Calculated properties

Crystal  Symmetry  Case  observed  Theory  Remark  Result
rhombohedral Sc$_2$InGaO$_6$  R3, No. 146  -  -  MACE-MPA-0 (machine-learned potential)  without LO-TO splitting  top optical phonon 617 cm-1
monoclinic IrPt$_2$PdSi$_4$  Pm, No. 6  -1.5% [010] uniaxial strain  -  PBEsol  -  longest distance from Pd to its first shell of neighbours 2.908 Å; mean transverse strain 0.569 %
InAlPSb  Pmm2  on the lattice of GaAlPSb  -  PBE+D3  -  calculated band gap 0.5 eV
hexagonal Sc$_2$Fe$_3$Ga  P6$_3$/mmc, No. 194  -  -  PBE  -  net moment 0.6 μB/atom
TaNbCN  P63mc  -  -  PET-OMat-S (machine-learned potential)  -  energy of formation -0.8 eV/atom
tetragonal NbH  I4/mmm, No. 139  under biaxial strain of -0.75% in the (001) plane  -  LDA  -  density of states within about 0.2 eV of the Fermi level 0.556 states/eV per atom; mean Fermi velocity 4.644 10⁵ m/s
monoclinic WNb$_2$VO$_8$  Pm, No. 6  -  -  HSE06  -  largest spin moment on one atom 1.470 μB
Zr3HfO8  R-3m  -  -  PBEsol  -  mean electron mass 0.81 m_e
6H-SiC  P6$_3$mc, No. 186  input structure in space group P63mc  SiC (cubic, F-43m): smallest direct gap = 6.0 eV (300 K)  PBEsol  -  calculated smallest direct gap 3.018 eV
monoclinic Ag$_2$AuIn$_3$Sn$_2$  Pm, No. 6  -  -  PBE  -  calculated band gap 0.0 eV
trigonal Zr$_4$Nb$_2$C$_3$N$_3$  P$\bar{3}$m1, No. 164  P$\bar{3}$m1 site ordering, fraction of unlike pairs = 33%  -  PBEsol  -  energy of formation -1.3 eV/atom
monoclinic Sr$_2$HfTiO$_6$  C2/m, No. 12  -  -  PBE  doubtful  hole mass (harmonic mean over directions) 1.862 m_e
TlBi  Pm-3m  at 0.5 GPa  -  r²SCAN  -  volume 31 Å³/atom
monoclinic MgMnOSe  Pm, No. 6  +2% biaxial (010) strain at constant perpendicular cell length  -  PBE  -  mean distance to the nearest neighbour 2.288 Å; shortest distance from Mg to its first shell of neighbours 2.162 Å; longest distance from Mg to its first shell of neighbours 2.205 Å
InCl$_3$  -  2D sheet  -  HSE06@PBE  -  calculated smallest direct gap 5.343 eV
rhombohedral GaAlO$_3$  R32, No. 155  under biaxial strain of -2.4% in the (11$\bar{2}$0) plane  -  PBEsol  -  lattice constant c 25.89 Å; density 5.421 g/cm³; mean distance to the nearest neighbour 1.861 Å; shortest distance from Ga to its first shell of neighbours 1.872 Å; longest distance from Ga to its first shell of neighbours 2.084 Å; strain normal to the (11-20) plane 1.718 %
tetragonal Ti$_5$Co$_{11}$  P4mm, No. 99  -  -  MEAM (force field)  without LO-TO splitting  top optical phonon 353 cm-1
HfTiS4  P-3m1  -  -  PBE+D3(BJ)  -  volume 20 Å³/atom
monoclinic AgCrHfS$_4$  P2/m, No. 10  -0.8% [100] uniaxial strain  -  PBE  -  net moment 0.4 μB/atom
magnetite (Fe3O4)  Fd-3m  -  saturation moment per atom = 0.586 μB (approximate)  PBE  not the ground state  net moment 1.9 μB/atom
orthorhombic GaB$_2$As$_3$  Imm2, No. 44  under biaxial strain of +1% in the (001) plane  -  r²SCAN  -  hole mass (harmonic mean over directions) 0.205 m_e; energy relative to the unstrained cell 2.267 meV/atom; mean in-plane stress, positive in tension 2.210 GPa
In3As2P  P3m1  -  -  PBEsol  -  energy of formation -0.2 eV/atom
hexagonal ZrNiAl  P$\bar{6}$2m, No. 189  -  -  PBE  -  calculated band gap 0.0 eV
orthorhombic LiCaN  Pnma, No. 62  under biaxial strain of -1% in the (001) plane  -  PBEsol  -  static permittivity 13
KCrSn3O8  Cm  -  -  PBE+U  -  energy of formation -2.2 eV/atom
monoclinic CdZnW$_2$O$_8$  P2, No. 3  under biaxial strain of +1.6% in the (100) plane  -  PBEsol+U  doubtful  mean electron mass 1.93 m_e
cubic ordered InP$_{0.5}$As$_{0.5}$  F$\bar{4}$3m, No. 216  under biaxial strain of -1.6% in the (001) plane  -  PBEsol  -  energy relative to the unstrained cell 3.964 meV/atom; mean in-plane stress, positive in tension -1.384 GPa
InGaPAs  Cm  -  -  PBEsol  doubtful: the gap is so narrow that the bands may be crossed or inverted  calculated smallest direct gap 0.085 eV
monoclinic LuAg$_2$GaO$_4$  C2/m, No. 12  -  -  PBE  -  density 7.688 g/cm³; mean distance to the nearest neighbour 2.077 Å; lattice constant a 12.63 Å; lattice constant b 3.249 Å; lattice constant c 5.577 Å; β of the conventional cell 98.13 °
VW3Ge4Si4  Imm2  -  -  MACE-MPA-0 (machine-learned potential)  -  bulk modulus 190 GPa
trigonal InSbNP  P3m1, No. 156  under biaxial strain of +2% in the (0001) plane  -  PBE+D3(BJ)  -  volume 23 Å³/atom
tetragonal Tl$_3$CoF$_6$  I4/mmm, No. 139  -  -  PBE+U  -  lattice constant a 6.490 Å; lattice constant c 9.024 Å